formula	symmetry	method	result	measured
AlGaMgS3Se	Cm, No. 8	MVS	strong optical absorption onset E_onset at 10 μm⁻¹ 4.348 eV; optical reflectance for 589 nm light 14.88 %; RI at 589 nm 2.256; Im(ñ) at 589 nm 0.000; RI at 193 nm 2.778; Im(ñ) at 193 nm 1.293	-
MgSnGeO3	Cm	r²SCANh	strong optical absorption onset E_onset at 10 μm⁻¹ 3.218 eV; optical reflectance for 589 nm light 15.86 %; RI at 589 nm 2.323; Im(ñ) at 589 nm 0.000; RI at 193 nm 1.786; Im(ñ) at 193 nm 1.206	-
MgBeGe2P4	C2	PBEsol	strong optical absorption onset E_onset at 10 μm⁻¹ 2.085 eV; optical reflectance for 589 nm light 37.05 %; RI at 589 nm 4.048; Im(ñ) at 589 nm 0.486; RI at 193 nm 1.482; Im(ñ) at 193 nm 2.618	-
pyrite-type SnO2	Pa-3	TPSS	strong optical absorption onset E_onset at 10 μm⁻¹ 3.402 eV; optical reflectance for 589 nm light 15.91 %; RI at 589 nm 2.309; RI at 193 nm 2.489; Im(ñ) at 193 nm 1.268	SnO2 (rutile, P42/mnm): refractive index = 2.006